Calculated properties

compound; symmetry; system; method; surface energy [J/m2]
α-Rb2Te; -; (010) facet, 11.0 Å film; DFT-PBEsol; 0.22
ordered Ba0.5Sr0.5Te; P4/mmm, #123; (110) facet, 6.8 Å film; DFT-PBEsol; 0.29